Simulation summary

NaSrScCl6 in P-31c | r2SCAN+rVV10 | average atomic basin volume of sodium from Bader analysis: 9.7 Å3 | average atomic basin volume of strontium from Bader analysis: 18.9 Å3 | average atomic basin volume of scandium from Bader analysis: 9.6 Å3 | average atomic basin volume of chlorine from Bader analysis: 33.6 Å3
Zr3Sb5 in P-4n2 | r2SCAN meta-GGA | average atomic basin volume of zirconium from Bader analysis: 16.0 Å3 | average atomic basin volume of antimony from Bader analysis: 29.0 Å3
NbTeSe4 in C2/c | r2SCAN+rVV10 | average atomic basin volume of niobium from Bader analysis: 12.6 Å3 | average atomic basin volume of tellurium from Bader analysis: 33.9 Å3 | average atomic basin volume of selenium from Bader analysis: 26.1 Å3
Fr4AuI3 in Cmmm | r2SCAN+rVV10 | average atomic basin volume of francium from Bader analysis: 47.3 Å3 | average atomic basin volume of gold from Bader analysis: 53.8 Å3 | average atomic basin volume of iodine from Bader analysis: 62.9 Å3
AuAsSe4 in P-1 | r2SCAN+rVV10 | average atomic basin volume of gold from Bader analysis: 25.3 Å3 | average atomic basin volume of arsenic from Bader analysis: 18.2 Å3 | average atomic basin volume of selenium from Bader analysis: 31.9 Å3
Sn3RuLa in Pm-3n | r2SCAN meta-GGA | average atomic basin volume of lanthanum from Bader analysis: 22.6 Å3 | average atomic basin volume of ruthenium from Bader analysis: 21.3 Å3 | average atomic basin volume of tin from Bader analysis: 24.8 Å3
Sc3SbPO in P21/m | r2SCAN meta-GGA | average atomic basin volume of scandium from Bader analysis: 11.9 Å3 | average atomic basin volume of antimony from Bader analysis: 43.6 Å3 | average atomic basin volume of phosphorus from Bader analysis: 32.2 Å3 | average atomic basin volume of oxygen from Bader analysis: 12.5 Å3
Zr3Ni3Ga8 in C2/m | r2SCAN meta-GGA | average atomic basin volume of zirconium from Bader analysis: 14.8 Å3 | average atomic basin volume of nickel from Bader analysis: 14.7 Å3 | average atomic basin volume of gallium from Bader analysis: 16.1 Å3
alpha1-Cr2P2O7 in C2/c | r2SCAN+U | average atomic basin volume of chromium from Bader analysis: 11.8 Å3 | average atomic basin volume of phosphorus from Bader analysis: 2.8 Å3 | average atomic basin volume of oxygen from Bader analysis: 14.6 Å3
Ru3Zr3SiP2 in P-62m | r2SCAN meta-GGA | average atomic basin volume of zirconium from Bader analysis: 12.9 Å3 | average atomic basin volume of ruthenium from Bader analysis: 17.4 Å3 | average atomic basin volume of silicon from Bader analysis: 12.7 Å3 | average atomic basin volume of phosphorus from Bader analysis: 17.6 Å3
Ir6MnCr5 in Immm | r2SCAN meta-GGA | average atomic basin volume of chromium from Bader analysis: 9.5 Å3 | average atomic basin volume of manganese from Bader analysis: 9.8 Å3 | average atomic basin volume of iridium from Bader analysis: 17.7 Å3
VMnMg30O32 in P4/mmm | r2SCAN+U | average atomic basin volume of magnesium from Bader analysis: 4.5 Å3 | average atomic basin volume of manganese from Bader analysis: 9.0 Å3 | average atomic basin volume of vanadium from Bader analysis: 9.4 Å3 | average atomic basin volume of oxygen from Bader analysis: 14.0 Å3
La8P3Se4S in R-3m | r2SCAN+rVV10 | average atomic basin volume of lanthanum from Bader analysis: 22.9 Å3 | average atomic basin volume of phosphorus from Bader analysis: 31.8 Å3 | average atomic basin volume of selenium from Bader analysis: 33.4 Å3 | average atomic basin volume of sulfur from Bader analysis: 29.0 Å3
ScNb2B4 in Immm | r2SCAN meta-GGA | average atomic basin volume of scandium from Bader analysis: 8.8 Å3 | average atomic basin volume of niobium from Bader analysis: 13.3 Å3 | average atomic basin volume of boron from Bader analysis: 9.9 Å3
D03 NiFe3 | r2SCAN meta-GGA | average atomic basin volume of iron from Bader analysis: 11.4 Å3 | average atomic basin volume of nickel from Bader analysis: 12.3 Å3
PdRhLa3 in P21/c | r2SCAN meta-GGA | average atomic basin volume of lanthanum from Bader analysis: 26.7 Å3 | average atomic basin volume of rhodium from Bader analysis: 31.4 Å3 | average atomic basin volume of palladium from Bader analysis: 30.9 Å3
NH4H2PO2 in Cmme | r2SCAN+rVV10 | average atomic basin volume of nitrogen from Bader analysis: 15.6 Å3 | average atomic basin volume of hydrogen from Bader analysis: 4.3 Å3 | average atomic basin volume of phosphorus from Bader analysis: 4.6 Å3 | average atomic basin volume of oxygen from Bader analysis: 17.3 Å3
Mg3FeO4 in C2/m | r2SCAN+U | average atomic basin volume of magnesium from Bader analysis: 4.5 Å3 | average atomic basin volume of iron from Bader analysis: 9.1 Å3 | average atomic basin volume of oxygen from Bader analysis: 13.5 Å3
VSc3C3 in Cmcm | r2SCAN meta-GGA | average atomic basin volume of scandium from Bader analysis: 10.3 Å3 | average atomic basin volume of vanadium from Bader analysis: 15.0 Å3 | average atomic basin volume of carbon from Bader analysis: 16.9 Å3
Zr5SbP2 in I4/mcm | r2SCAN meta-GGA | average atomic basin volume of zirconium from Bader analysis: 16.7 Å3 | average atomic basin volume of antimony from Bader analysis: 30.6 Å3 | average atomic basin volume of phosphorus from Bader analysis: 21.0 Å3
KThO5As in C2/c | r2SCAN meta-GGA | average atomic basin volume of potassium from Bader analysis: 20.4 Å3 | average atomic basin volume of thorium from Bader analysis: 18.8 Å3 | average atomic basin volume of arsenic from Bader analysis: 8.1 Å3 | average atomic basin volume of oxygen from Bader analysis: 18.4 Å3
La2C2S in C2/c | r2SCAN meta-GGA | average atomic basin volume of lanthanum from Bader analysis: 21.7 Å3 | average atomic basin volume of carbon from Bader analysis: 15.6 Å3 | average atomic basin volume of sulfur from Bader analysis: 29.5 Å3
NbZr2Te4 in C2/m | r2SCAN+rVV10 | average atomic basin volume of zirconium from Bader analysis: 15.9 Å3 | average atomic basin volume of niobium from Bader analysis: 17.3 Å3 | average atomic basin volume of tellurium from Bader analysis: 34.3 Å3
V3Cd4KO12 in Cc | r2SCAN meta-GGA | average atomic basin volume of potassium from Bader analysis: 19.0 Å3 | average atomic basin volume of cadmium from Bader analysis: 14.9 Å3 | average atomic basin volume of vanadium from Bader analysis: 7.5 Å3 | average atomic basin volume of oxygen from Bader analysis: 14.9 Å3
RuMgLa2Ba in P4/mmm | r2SCAN meta-GGA | average atomic basin volume of barium from Bader analysis: 37.3 Å3 | average atomic basin volume of lanthanum from Bader analysis: 32.9 Å3 | average atomic basin volume of magnesium from Bader analysis: 18.3 Å3 | average atomic basin volume of ruthenium from Bader analysis: 46.9 Å3
ZnMgSi2P4 in I-4 | r2SCAN meta-GGA | average atomic basin volume of magnesium from Bader analysis: 6.5 Å3 | average atomic basin volume of zinc from Bader analysis: 14.8 Å3 | average atomic basin volume of silicon from Bader analysis: 8.8 Å3 | average atomic basin volume of phosphorus from Bader analysis: 30.1 Å3
Hf2ZrPd3 in Cmmm | r2SCAN meta-GGA | average atomic basin volume of hafnium from Bader analysis: 14.1 Å3 | average atomic basin volume of zirconium from Bader analysis: 15.4 Å3 | average atomic basin volume of palladium from Bader analysis: 22.2 Å3
AgNaK2Cl4 in Imma | r2SCAN+rVV10 | average atomic basin volume of potassium from Bader analysis: 20.2 Å3 | average atomic basin volume of sodium from Bader analysis: 9.3 Å3 | average atomic basin volume of silver from Bader analysis: 20.7 Å3 | average atomic basin volume of chlorine from Bader analysis: 32.8 Å3
Sr2GeP2 in P21/c | r2SCAN+rVV10 | average atomic basin volume of strontium from Bader analysis: 19.5 Å3 | average atomic basin volume of germanium from Bader analysis: 21.0 Å3 | average atomic basin volume of phosphorus from Bader analysis: 34.3 Å3
YTl2LiBr6 in P21/c | r2SCAN+rVV10 | average atomic basin volume of lithium from Bader analysis: 3.9 Å3 | average atomic basin volume of thallium from Bader analysis: 31.5 Å3 | average atomic basin volume of yttrium from Bader analysis: 14.6 Å3 | average atomic basin volume of bromine from Bader analysis: 37.2 Å3
HgKOCl in Pmma | r2SCAN+rVV10 | average atomic basin volume of potassium from Bader analysis: 21.1 Å3 | average atomic basin volume of mercury from Bader analysis: 24.3 Å3 | average atomic basin volume of oxygen from Bader analysis: 15.8 Å3 | average atomic basin volume of chlorine from Bader analysis: 35.5 Å3
CoCuFrS2 in I-4m2 | r2SCAN meta-GGA | average atomic basin volume of francium from Bader analysis: 36.9 Å3 | average atomic basin volume of copper from Bader analysis: 13.0 Å3 | average atomic basin volume of cobalt from Bader analysis: 12.5 Å3 | average atomic basin volume of sulfur from Bader analysis: 25.6 Å3